DFT results

MgCd$_2$Se$_3$ (P3m1, trigonal) was studied in r²SCAN+D3(BJ)-ATM, where its E$_f$ equals -0.98 eV atom⁻¹.

Within optB88-vdW, TaTiRh$_4$Al$_6$ (I4/mmm, tetragonal) is found to have a mean density of states in a window of roughly ±0.4 eV centred on E$_F$ of 0.366 states/eV per atom and a TiRh$_2$Al$_3$–TaRh$_2$Al$_3$ mixing energy (P4/mmm endmembers as reference) of -9.559 meV per atom.

Zn$_2$STe (P3m1, trigonal) (+3% uniaxial strain along [11-20], other dimensions held) was studied in r2SCAN, where its calculated bandgap equals 0.79 eV. In the lab, unstrained ZnS0.5Te0.5 (alloy) shows a band gap of 2.36 eV.

Si$_2$Sb$_2$Te$_5$Se (P1, triclinic) was studied in MACE-MPA-0+D3(BJ) (machine-learned potential), where its compression modulus equals 20 GPa.